LuPb2 intermetallic (I4/mmm), (100) surface plane, 9.6 Å film | r2SCAN | mean distance to the nearest neighbour: 3.216 Å | distance between the film's outermost nuclei: 7.624 Å | shortest distance between two atoms: 3.132 Å
cobalt aluminum silicide (Co2AlSi2) (P-3m1), Cu incorporated on the Al sublattice (Cu(Al)), 1 in 6 | HSE06 (remark: doubtful: it includes the strain energy of another functional's geometry) | substitution energy: 1.74 eV
LuCuSi (P63/mmc), (11-20) surface, 4.1 Å film | r2SCAN+SOC | electron affinity: 3.77 eV
MnCr2TeO8 (Cmmm), neutral Cr vacancy (V(Cr)), 24-atom cell | PBEsol (remark: not the ground state) | density of states within about 0.4 eV of the Fermi level: 0.385 states/eV per atom | spin polarisation near the Fermi level: 31.83 % | net spin moment of the cell: 10.04 μB | largest spin moment on one atom: 2.245 μB
potassium sodium silver arsenide (K3NaAg2As2) (Pm), Sr incorporated on the K sublattice (Sr(K)) (next to 4 Ag, 4 As, 4 K and 3 Na), 1 in 12 | r2SCAN | computed widest gap near the Fermi level: 1.111 eV | computed gap between filled and empty levels: 0.000 eV
MgPt2Ni intermetallic (I4/mmm), (100) surface plane, 7.8 Å film | PBEsol+DMFT | largest lasting moment of a d shell in the paramagnet: 0.752 μB | largest instantaneous moment of a d shell: 1.057 μB | mass enhancement of the quasiparticles: 2.523
K2Y2Si2SeS7 (P1) | PBEsol | energy of formation: -1.44 eV/atom
MoSi2 (Pnma), (001) surface, 16.7 Å film | r2SCAN+SOC | surface energy: 2.76 J/m2
niobium oxide (Nb2O5) (Pmmn) | HSE06+BSE | binding energy of the lowest direct exciton: 0.950 eV | refractive index at 589 nm with excitons: 2.260; vs measured: Nb2O5 (B, C2/c): refractive index 2.64 (at 632.8 nm)
strontium tantalum aluminum oxide (Sr3TaAl2O9) (P-3m1), Si incorporated on the Al sublattice (Si(Al)), 1 in 6 | r2SCAN+rVV10 | density of states within about 0.4 eV of the Fermi level: 0.301 states/eV per atom
MnAu2Al (P63/mmc), neutral Al-on-Mn antisite, 32-atom cell, from the pure elements | OFR2 (remark: doubtful: it includes the strain energy of another functional's geometry) | defect formation energy: -0.02 eV
sodium lithium rhodium hydride (Na2LiRhH6) (Fm-3m) | r2SCAN | bulk modulus: 44 GPa
silver zinc gallium selenide (AgZnGaSe3) (Cm), (010) surface plane, 8.0 Å film | PBEsol | electron affinity: 4.08 eV
SrTe2 (I4/mcm), (100) surface, 13.8 Å film | PBEsol | ionization energy: 4.55 eV
Ag3Al5 intermetallic (P2/m), neutral antisite Ag on the Al sublattice (Ag(Al)) (next to 3 Ag and 9 Al), 32-atom cell | HSE06 | density of states within about 0.4 eV of the Fermi level: 0.264 states/eV per atom
HgPF6Br (P1) | PET-MAD-S 1.6+D3(BJ) (machine-learned potential) (remark: without LO-TO splitting) | top optical phonon: 852 cm-1
HgGa2S2Se2 (C2), As incorporated on the Se sublattice (As(Se)), 10% As | PBEsol | computed gap between filled and empty levels: 0.176 eV
double perovskite Cs2NaSbCl6 (Fm-3m), neutral Na interstitial, 30-atom cell, from the pure elements | r2SCAN+D4 (remark: doubtful: it includes the strain energy of another functional's geometry) | defect formation energy: -0.22 eV
CoRu2PtNi3 intermetallic (Imm2) | HISS (remark: doubtful: it includes the strain energy of another functional's geometry) | energy of mixing from CoPt3Ni3 and CoRu3Ni3 in the Imm2 structure: 40.44 meV/atom
GeS, nanosheet | HSE06 | computed widest gap near the Fermi level: 3.269 eV | computed gap between filled and empty levels: 3.269 eV
niobium cobalt gallium antimonide (Nb2Co2GaSb) (I-42d), (110) surface plane, 8.2 Å film | LDA | work function: 4.45 eV
In2Ga2Te3S3 (Cm) | LDA (remark: doubtful: it includes the strain energy of another functional's geometry) | energy of mixing from InGaS3 and InGaTe3 in the Cmc21 structure: 56.72 meV/atom
molybdenum carbide (Mo2C) (P-31m), (10-10) surface plane, 4.5 Å film | r2SCAN+SOC (remark: doubtful: it includes the strain energy of another functional's geometry) | surface energy: 3.17 J/m2
RbHS (Cmcm), (100) surface plane, 7.3 Å film | HSE06 | computed band gap: 3.83 eV
high-pressure UO3, (100) surface plane, 7.8 Å film | HISS | computed band gap: 4.62 eV; vs measured: bulk UO3 (phase not stated): band gap 2.3 eV
barium cobalt silver nitride (Ba2CoAgN) (P4/mmm), Fe incorporated on the Co sublattice (Fe(Co)), 1 in 6 | PBEsol (remark: doubtful) | density of states within about 0.4 eV of the Fermi level: 0.524 states/eV per atom | spin polarisation near the Fermi level: -7.89 % | net spin moment of the cell: 0.526 μB | largest spin moment on one atom: 1.099 μB
RbBrF6 (R-3m), (11-20) surface plane, 11.7 Å film | SCAN | ionization energy: 8.41 eV
tetradymite-type Bi2Te2Se (R-3m), Sb substituting for Bi, 1 in 14 | TASK | computed widest gap near the Fermi level: 1.010 eV | computed gap between filled and empty levels: 1.010 eV; vs measured: undoped Bi2Te2Se (R-3m): band gap 0.3 eV
nickel tantalum fluoride (NiTa2F12) (P-1) | HSE03 | net moment: 0.13 μB/atom
CeH2P2O6 (P-3m1), nanosheet, 3 layers | r2SCAN+D4 | cleavage energy: 0.25 J/m2
strontium hafnium vanadium oxide (SrHfV2O8) (C2/m), N incorporated on the O sublattice (N(O)) (site 2 of 3), 1 in 32 | r2SCAN+rVV10 | net spin moment of the cell: 1 μB | largest spin moment on one atom: 0.589 μB
yttrium nitride (Y2N) (R-3m), (11-20) surface plane, 8.7 Å film | r2SCAN | density of states within about 0.2 eV of the Fermi level: 0.920 states/eV per atom